Calculated properties

[transition-state theory with Eckart tunneling on PW6B95-D3(BJ)//ωB97X-D3(BJ)] the gas-phase protolysis Ta(CH3)3Cl2 + HCOOH → Ta(HCOO)(CH3)2Cl2 + CH4 (remark: the same calculation in ωB97M-V missed its lab check on rates): base-10 logarithm of the limiting high-pressure rate constant k_∞ in cm³ molecule⁻¹ s⁻¹ at 100 °C = -17.6, base-10 logarithm of the limiting high-pressure rate constant k_∞ in cm³ molecule⁻¹ s⁻¹ at 200 °C = -17.2, base-10 logarithm of the limiting high-pressure rate constant k_∞ in cm³ molecule⁻¹ s⁻¹ at 300 °C = -16.9, base-10 logarithm of the limiting high-pressure rate constant k_∞ in cm³ molecule⁻¹ s⁻¹ at 400 °C = -16.6
[RPBE on rescaled rev-vdW-DF2 geometries] B in place of one Ni atom 1.4 Å below the Al-terminated NiAl(100) surface, B relaxes off the site (remark: the same calculation in rev-vdW-DF2 missed its lab check on pure metals): segregation energy ΔE_seg referenced to a like site 4.3 Å beneath the surface (negative values favour this site) = -1.77 eV